silicon vacancy close to the Si(111)/SiO₂ interface, 1.9 Å into the Si from interface 1, at a site bonded to 4 Si / DFT-HSE06 (remark: one site in one model; this method missed its lab check) / A_iso(29Si) of the atom with the highest spin population, q = +1: -298.2 MHz
C on Si's site with added H near the interface of Si3N4 on Si(001), 3.8 Å into the Si from interface 1 / DFT-HSE06 (remark: one site in one model; this method missed its lab check) / A_iso(29Si) of the atom with the highest spin population, q = 0: -672.1 MHz
O vacancy close to the o-HfO₂(100)/a-SiO₂ heterointerface, 2.1 Å into the amorphous SiO2 from interface 2, at a site bonded to 2 Si / DFT-HSE06 (remark: one site in one model; this method missed its lab check) / A_iso(29Si) of the atom with the highest spin population, q = +1: -230.2 MHz
interstitial Si near the interface of Si4O5N2 on Si(001), 0.3 Å into the amorphous Si4O5N2 from interface 1, bonded to 1 N + 3 Si at charge +2, bonded to 1 O + 2 Si at charge -2 / DFT-HSE06 (remark: one site in one model; the defect moves or rebonds away from this site; this method missed its lab check) / A_iso(29Si) of the atom with the highest spin population, q = +1: -77.7 MHz
Ge vacancy near the interface of HfO₂/SiO₂ on Si₀.₇₅Ge₀.₂₅(001) pseudomorphically strained to Si, 7.3 Å into the Si0.75Ge0.25 from interface 4, the lower (001) face of Si0.75Ge0.25 against SiO2, at a site bonded to 1 Ge + 3 Si / DFT-HSE06 (remark: one site in one model; this method missed its lab check) / A_iso(29Si) of the atom with the highest spin population, q = +1: -284.6 MHz
germanium vacancy near the interface of SiO₂ with the (001) surface of relaxed Si₀.₂₅Ge₀.₇₅, 9.0 Å into the Si0.25Ge0.75 from interface 2, at a site bonded to 3 Ge + 1 Si / DFT-HSE06 (remark: one site in one model; this method missed its lab check) / A_iso(29Si) of the atom with the highest spin population, q = -3: -423.2 MHz
Si vacancy close to the interface of a Si₀.₅Ge₀.₅ epilayer pseudomorphically strained to Si(001), 7.5 Å into the Si from interface 1, at a site bonded to 4 Si / DFT-HSE06 (remark: one site in one model; this method missed its lab check) / A_iso(29Si) of the atom with the highest spin population, q = +1: -286.1 MHz